At the r²SCAN level, an O atom (bonded to 1 Ga and 3 Zn; 3.81 Å from the defect) at an O vacancy holding one H (charge +1; as H on metal; the missing O was bonded to 1 Ga and 2 Zn; nearest metals Ga at 1.9 Å, Zn at 2.0 Å, Zn at 2.6 Å, Zn at 2.8 Å and Zn at 2.9 Å) in amorphous ternary oxide containing gallium and zinc in a mole ratio of 1 to 5 (remark: not checked against measurements; a learned potential made the glass; includes a lasting rearrangement of the glass; without the cell's charged background, about 0.2 eV higher per unit of positive charge; with the core hole its sign may differ) shows an initial-state O 1s core-level shift (CLS) from the mean O binding energy in the defect-free film of 0.39 eV and an initial-state O 1s core-level binding energy shift relative to the same atom in the defect-free structure of 0.00 eV. According to HSE06, iridium at an interstitial site in diamond cubic Si (space group Fd$\bar{3}$m, No. 227) (lowest-energy configuration for each charge state) has an acceptor level (0/−) above E$_{v}$ of 0.63 eV, a linear pressure coefficient of ε(0/-1) − E$_{VBM}$ of -22 meV/GPa and a rate of change with pressure of E$_{C}$ − E$_{T}$ for the (0/-1) level of 4 meV/GPa. According to optB88-vdW//rev-vdW-DF2, Si-terminated MnP-type RhSi(011) with an adlayer of NH$_{3}$ (axes b < a < c) (in-plane cell area 1.58 nm²) (remark: not checked against measurements; at best metastable in rev-vdW-DF2) has a mean adsorption energy per adsorbate at 5.1 per nm² (negative values mean binding) of -0.69 eV. At the harmonic transition-state theory on rev-vdW-DF2 level, the reaction of adsorbed cyclo[C(CHC)CCHCHCH] with adsorbed O to adsorbed cyclo[C(CHC)CCCHCH] and OH on Rh(211) (remark: this method missed its lab check on barriers) shows a lg(k$_{f}$/s⁻¹) at 200 °C, site-normalised, unit coverages of -2.1, a lg(k$_{f}$/s⁻¹) at 300 °C, site-normalised, unit coverages of 0.5, a lg(k$_{f}$/s⁻¹) at 400 °C, site-normalised, unit coverages of 2.3 and a log10 of the reverse rate constant in s⁻¹ at 300 °C, per site at unit coverages of 0.1. At the r²SCAN level, an O vacancy near the interface in Hf$_{0.5}$Zr$_{0.5}$O$_{2}$/SiO$_{2}$/Si(001) (2.6 Å into the amorphous SiO2 from interface 3, the second interface of SiO2 with Hf0.5Zr0.5O2, at a site bonded to 1 Hf + 1 Si) (remark: one site in one model; one charge is only metastable; the same calculation in HSE06 missed its lab check) shows a +2/+1 trap level above the silicon valence band edge of -0.01 eV. At the transition-state theory on optB88-vdW//r2SCAN+rVV10 level, the reaction Mo(CO)6 → Mo(CO)5* + CO at a full inhibitor layer of trimethoxy(phenyl)silane (bound by SiPh(OMe)3 + H* → SiC8H11O2* + CH4O; 2.1 per nm²) on amorphous SiO2 with 4.1 OH per nm² (1.45 nm² cell, gas at 10 Pa) (remark: not checked against measurements; from a constrained structure, not a true saddle; one patch of a glass that a learned potential made; the slab has a lower form; with estimated vibrations) shows a log10 of the site-normalised net rate (s⁻¹) at 150 °C, parallel reactions not considered of -14.7, a log10 of the site-normalised net rate (s⁻¹) at 250 °C, parallel reactions not considered of -12.0 and a log10 of the site-normalised net rate (s⁻¹) at 350 °C, parallel reactions not considered of -10.1. At the r2SCAN+rVV10//rev-vdW-DF2 level, cyclo[CH$_{2}$CH$_{2}$CH$_{2}$CH$_{2}$CHCH]* on Pt(111) (remark: the same calculation in rev-vdW-DF2 missed its lab check on binding energies) shows a harmonic free energy of adsorption at 10 Pa and 200 °C of -0.52 eV, a harmonic free energy of adsorption at 10 Pa and 300 °C of -0.25 eV and a harmonic free energy of adsorption at 10 Pa and 400 °C of 0.01 eV. According to HSE06, substitutional antimony on the phosphorus site in c-BP (zero net charge) has a diagonal element of the isotropic on-site force-constant matrix of Sb of 24.3 eV/Å². According to harmonic transition-state theory on RPBE//rev-vdW-DF2, *Mo(NH$_{2}$)(HF)F$_{4}$ → *Mo(NH$_{2}$)F$_{4}$ + *HF on β-Mo$_{2}$N(001) (Mo/N-terminated) (remark: the program warned about an electronic state; no saddle, as the path falls straight to the products; a reactant or product has no intact minimum; further bonds break past the saddle) has a log10 of the reverse rate constant in s⁻¹ at 300 °C, per site at unit coverages of -6.0. According to HISS, the Cl_O defect in a-In-Zn-O (In/Zn = 1/1) (at an O site with original In–O bond lengths of 2.10, 2.14, 2.17 and 2.18 Å) (remark: a learned potential made the glass; not checked against measurements; one site in one model; includes a lasting rearrangement of the glass) has a transition level (+/−) below E$_{c}$ of -1.05 eV. At the ωB97M-V/C-PCM//B3LYP-D4 level, the aqueous Ge(OH)$_{2}$F-OGe(OH)$_{3}$ + F⁻ reaction (Ge–O cleavage, GeO$_{2}$ cluster model) (extra explicit waters: 3, etchant: 1 M, mechanism: associative) (remark: this method missed its lab check) shows a ΔG(INT3, adduct) vs. separated reactants at 25 °C of -12.6 kJ mol⁻¹, a Gibbs free energy change at 25 °C on going from the separated reactants to transition state 4 (breaking of the Ge-O bond) of -13.3 kJ mol⁻¹ and a relative Gibbs energy of the post-reaction complex (25 °C, separated reactants as zero) of -36.2 kJ mol⁻¹. At the PBEsol level, Gd/Ta co-substituted Pca2₁ Hf$_{0.5}$Zr$_{0.5}$O$_{2}$ (Gd on 3.12% of cation sites, Ta on 3.12% of cation sites) (zero stress, single Hf$_{15}$Zr$_{15}$GdTaO$_{64}$ SQS, single domain, axis 1 ∥ long axis, axis 3 ∥ P (fluorite reference)) (remark: not checked against measurements) shows a d$_{33}$ of -2.4 pm/V, a d$_{31}$ of -2.9 pm/V, a d$_{32}$ of -2.3 pm/V, a d$_{15}$ of -2.9 pm/V, a d$_{24}$ of 8.7 pm/V and a film piezoelectric modulus d33,f under substrate clamping, along c of -4.06 pm/V. According to harmonic transition-state theory on rev-vdW-DF2, the conversion of Al(N(CH$_{3}$)$_{2}$)3* and Ti(CH$_{3}$)Cl$_{3}$* to Al(N(CH$_{3}$)$_{2}$)3Cl* and Ti(CH$_{3}$)Cl$_{2}$* on aluminum-terminated γ-TiAl(110) (remark: this method missed its lab check on barriers) has a lg(k$_{f}$/s⁻¹) at 200 °C, site-normalised, unit coverages of 0.7, a lg(k$_{f}$/s⁻¹) at 300 °C, site-normalised, unit coverages of 2.9, a lg(k$_{f}$/s⁻¹) at 400 °C, site-normalised, unit coverages of 4.4 and a log10 of the reverse rate constant in s⁻¹ at 300 °C, per site at unit coverages of 6.8. At the RPBE//r2SCAN+rVV10 level, the reaction Hf* + 4 Cl* + 2 HNMe2(g) → Hf vacancy + HfCl2(NMe2)2(g) + 2 HCl(g) at a top Hf atom (originally bonded to 4 O and 3 Cl) on m-HfO$_{2}$($\bar{1}$11) chlorinated to 9.2 Cl per nm² (surface area of 1.31 nm² per cell) (remark: r2SCAN+rVV10 missed its lab check on which materials etch; includes the strain of a crowded layer; may include a rearrangement of the surface) shows an overall reaction energy per removed atom of -0.62 eV. According to RPBE//rev-vdW-DF2, the reaction Al(N(CH3)2)(MeCp)* → Al(MeCp)* + N(CH3)2* on Al/Sc-terminated Al3Sc(111) has an activation energy from the adsorbed reactant of 0.53 eV. At the binary-encounter-Bethe (BEB) theory on Hartree-Fock orbitals with an ωB97M-V threshold level, gaseous AlMe2(Me-amd) (name: (N,N'-dimethylacetamidinato)dimethylaluminium) (remark: not checked against measurements) shows a total EI cross section (10 eV) of 0.392 Å², a total EI cross section (12 eV) of 1.17 Å², a total EI cross section (15 eV) of 3.09 Å², a total EI cross section (20 eV) of 7.97 Å², a total EI cross section (30 eV) of 15.3 Å² and a total EI cross section (50 eV) of 21.4 Å². At the rev-vdW-DF2 level, SiCl$_{3}$I(ads) on the mixed Si–Ti termination of C54-TiSi$_{2}$(131) (unit cell edges a < b < c) (remark: this method missed its lab check on binding energies; an adsorbate has partly split; some starts fell apart, so it may be short-lived) shows a harmonic free energy of adsorption at 10 Pa and 200 °C of -1.06 eV, a harmonic free energy of adsorption at 10 Pa and 300 °C of -0.81 eV and a harmonic free energy of adsorption at 10 Pa and 400 °C of -0.57 eV. According to PBE0-D3(BJ)//ωB97X-D3(BJ), the gas-phase ion-pair formation e⁻ + GeEtCl3 → GeEtCl2⁺ + Cl⁻ + e⁻ (remark: not checked against measurements) has a thermodynamic threshold energy at 0 K of 7.97 eV. At the PBEsol ΔSCF on r2SCAN geometries level, a germanium vacancy defect in quartz-type GeO$_{2}$ (charge -2, atom: O with 1 O at 1.48 Å and 1 Ge at 1.82 Å, part of the defect) (remark: such values missed their lab check; less sure, as charge may have moved towards the hole) shows an O 1s core-level shift relative to the perfect crystal of 0.23 eV. According to rev-vdW-DF2, O adatom on freestanding monolayer 1T-SnS$_{2}$ (remark: the same atoms are lower as another defect; such values missed their lab check) has a transition level (2+/0) above E$_{v}$ of -0.12 eV, a transition level (2+/0) below E$_{c}$ of 1.60 eV and a position of the +2/0 defect transition level relative to E$_{vac}$ of -7.06 eV. According to HSE06 on r2SCAN geometries, a Ga atom (bonded to 4 O at 1.83 to 1.93 Å) in low-density amorphous InGaZnO$_{4}$ (5.24 g/cm³) (pristine structure from quench run 8) (remark: such values missed their lab check; a learned potential made the glass) has a ⁷¹Ga quadrupolar coupling constant C_Q of -11.6 MHz. At the HSE06 level, a Si dangling bond (backed by two Ge and one Si) with added Br near the interface of HfO2/SiO2 on Si0.75Ge0.25(001) strained to Si (0.6 Å deep in Si$_{0.75}$Ge$_{0.25}$ from interface 4, the bottom (001) face of Si$_{0.75}$Ge$_{0.25}$ in contact with SiO$_{2}$) (remark: one site in one model; the site was built around H, so may be tight; a lower structure may be missing; not checked against measurements) shows an energy required to remove the Br atom to a free neutral atom at fixed defect charge 0 of 2.21 eV, an energy released on binding a free Br atom when E$_{F}$ lies at the top of the Si$_{0.75}$Ge$_{0.25}$ valence band of 2.21 eV, a binding energy relative to an isolated Br atom with the Fermi level at midgap of Si$_{0.75}$Ge$_{0.25}$ (positive = bound) of 2.21 eV and a binding energy relative to an isolated Br atom with the Fermi level at the conduction band minimum of Si$_{0.75}$Ge$_{0.25}$ (positive = bound) of 1.78 eV. According to HSE06 on r2SCAN geometries, an extra Cu atom in borophosphosilicate glass at a 3:2:14 ratio of B to P to Si (defect charge +2, E$_{F}$ at mid-gap, mean over cells (lowest-energy site in each)) (remark: not checked against measurements; the glass is a bond-switching model) has an incorporation energy relative to an isolated Cu atom of -0.08 eV. According to ωB97M-V//ωB97X-D3(BJ), gaseous InH3(NHMe2) (name: (dimethylamine)trihydridoindium) has a cation total energy change from the neutral's equilibrium geometry to its own (a weakly bound complex of fragments) of -2.24 eV. According to r2SCAN molecular dynamics, the recoil ejection of Cu from the surface of adsorbate-free Cu(110) (kick 25° from the outward normal at a random open azimuth to the Cu atom, which has 7 Cu-Cu bonds to the surface and is outermost, 0.72 nm² cell at 0 K, one trajectory after a recoil of 6.516 eV) has a strongest attractive force pulling the copper atom back towards the surface of 1.82 eV/Å, a vertical distance risen by Cu at the point of strongest force of 1.55 Å, an angle between the flight direction and the surface normal as the Cu comes clear of 67 degrees, a lateral kinetic energy of the Cu atom as it clears the surface of 1.77 eV, a slab kinetic energy at the moment of Cu escape of 0.14 eV and a max. displacement in the slab as the Cu gets clear of 0.31 Å. At the CCSD(T)//ωB97X-D3(BJ) level, the gas-phase dissociative electron attachment e⁻ + B(vinyl)2 → B(vinyl) + C2H3⁻ (remark: not checked against measurements) shows a thermodynamic threshold energy at 0 K of 3.16 eV. At the HSE06 level, substitutional nitrogen on the oxygen site in anatase TiO$_{2}$ (space group I4$_{1}$/amd, No. 141) (lowest-energy configuration for each charge state) (remark: not checked against measurements) shows a minimum principal component of the elastic dipole tensor, charge state -1, Fermi level at the valence band maximum (positive for expansion) of 0.7 eV, a middle eigenvalue of the elastic dipole tensor, charge state -1, E$_{F}$ at the valence band maximum (positive for lattice expansion) of 2.9 eV and a most positive principal value of the elastic dipole tensor for charge state -1, Fermi level pinned at the VBM (positive for an expansive defect) of 6.4 eV. At the rev-vdW-DF2 level, an antiparallel bilayer of SnSe2 on GaSe midway between AbbA BaC and AbbA CbA stacking (bottom-up stacking notation, uppercase anions, strained into a commensurate 1×1 cell) (remark: not checked against measurements; sensitive to the choice of valence shells) shows a total energy minus that of the AbbA BaC structure of 12.24 meV per unit cell and a vertical distance between the nearest atomic planes of adjacent layers of 3.235 Å. At the ωB97M(2)//PBE0-D3(BJ) level, the gas-phase reaction SnH3(NiPr2) → SnH2 + HNiPr2 (remark: not checked against measurements) shows a ΔH‡_298K for a single step of 183.6 kJ mol⁻¹. According to HSE06, C on O's site in α-Al2O3 (space group R-3c) (charge -2) has a d_C–Al (2 nearest Al) of 1.82 Å, a C–Al stretching force constant for the 2 nearest Al neighbors of 18.4 eV/Å², a d(C–Al) for the 3rd–4th nearest Al atoms of 1.88 Å and a C–Al bond-stretching force constant k (3rd–4th closest Al atoms) of 12.7 eV/Å². At the HSE06 level, substitutional hafnium on the indium site in cubic In$_{2}$O$_{3}$ (Wyckoff position 24d, coordinated by 6 O at an average distance of 2.19 Å) shows a d$_{min}$(Hf–O), q = +1 of 2.06 Å and a magnitude of the Hf displacement from its lattice site for defect charge +1 of 0.00 Å. At the r2SCAN+rVV10//rev-vdW-DF2 level, the reaction Mo((CH3)3CN)(N(CH3)2)* → Mo((CH3)3CN)* + N(CH3)2* on Mo(110) (remark: the same calculation in rev-vdW-DF2 missed its lab check) shows an activation energy from the adsorbed reactant of 0.73 eV.